* hydrogenation of the surface acac ligand to Hacac* by H2O2*, leaving OOH*, on Ni(111), Hacac: acetylacetone (enol), acac: acetylacetonate: harmonic transition-state theory on r2SCAN+rVV10//rev-vdW-DF2 (remark: the same calculation in rev-vdW-DF2 missed its lab check on barriers; only an estimate, as no saddle converged; a reactant or product has no intact minimum) common logarithm of the rate constant of the forward reaction in s⁻¹ per site, at 200 °C and unit coverages 7.4, common logarithm of the rate constant of the forward reaction in s⁻¹ per site, at 300 °C and unit coverages 8.1, common logarithm of the rate constant of the forward reaction in s⁻¹ per site, at 400 °C and unit coverages 8.6